Crystal & Symmetry & Case & Theory & Remark & log10 of the equilibrium concentration of dissolved O in atoms per host atom at 100 °C & log10 of the equilibrium concentration of dissolved O in atoms per host atom at 400 °C & log10 of the equilibrium concentration of dissolved O in atoms per host atom at 800 °C \\
\hline
hexagonal NbN & P$\bar{6}$m2 & O interstitial ($\mathrm{O_{i}}$), p(H$_{2}$O) = p(H$_{2}$) = 1 bar, assuming no compound formation & r²SCAN & not checked against measurements & -36.4 & -21.4 & -14.3 \\
hexagonal Re & P6$_{3}$/mmc & O interstitial ($\mathrm{O_{i}}$), p(H$_{2}$O) = p(H$_{2}$) = 1 bar, assuming no compound formation & PBEsol on rescaled r²SCAN geometries & the same calculation in r2SCAN missed its lab check on heats of solution & -37.0 & -21.5 & -14.2 \\
hexagonal NbB$_{2}$ & P6/mmm & O interstitial ($\mathrm{O_{i}}$), p(H$_{2}$O) = p(H$_{2}$) = 1 bar, assuming no compound formation & PBEsol on rescaled r²SCAN geometries & not checked against measurements; the real crystal is probably full of vacancies, unlike this ideal one & -60.6 & -34.6 & -22.4 \\
VC & Fm-3m & interstitial O, O takes a site of C and pushes that atom out, under 1 bar of O2, if no compound forms & PBEsol on rescaled r²SCAN geometries & not checked against measurements; run without spin, though r2SCAN would give the crystal moments & -7.0 & -5.6 & -4.8 \\